AuIn5 in P4/mmm | PET-OMAD-S (machine-learned potential) | average volume per atom: 24 Å3/atom
Ba2 Cd2 O1 P2 in I4/mmm | HSE06 (remark: without LO-TO splitting) | highest-frequency Γ mode without LO–TO splitting: 357 cm-1
Sr4AsI5 in C2/m | PBEsol (remark: without LO-TO splitting) | highest-frequency Γ mode without LO–TO splitting: 157 cm-1
Ba4PbO5 in I4, +3% biaxial strain in the (001) plane | HISS+SOC | calculated minimum direct band gap: 4.013 eV
Ga1 Ir1 Ru1 Ti1 in F-43m | r²SCAN | speed of sound (longitudinal, polycrystalline): 5.925 km s⁻¹ | aggregate shear-wave velocity V_S: 3.313 km s⁻¹ | Debye temperature Θ_D from the average sound velocity: 455.0 K
delafossite PdCoO2, -0.8% biaxial strain in the (10-10) plane | r²SCAN+SOC | average volume per atom: 10 Å3/atom
Cd3 Mg2 S5 in Cm | r²SCAN | mean high-frequency relative permittivity: 4.691 | polarization-averaged long-wavelength refractive index: 2.166
Cr1 Li2 S4 Ti1 in P2/m | MACE-MPA-0 (machine-learned potential) | formation energy from the elements: -1.2 eV atom⁻¹
BaZnGa in P-6m2 | WC (remark: without LO-TO splitting) | highest-frequency Γ mode without LO–TO splitting: 184 cm-1
O12 Pb3 Sr4 Zr1 in P-1, -0.8% biaxial strain in the (010) plane | r²SCAN+SOC | calculated minimum direct band gap: 1.754 eV
Li1 Nb1 O8 Ta2 in Cm | PBEsol | bulk modulus: 126 GPa
Ba2 O6 Pb1 Zr1 in Fm-3m, +0.5% uniaxial strain along [111] | WC | calculated minimum direct band gap: 2.420 eV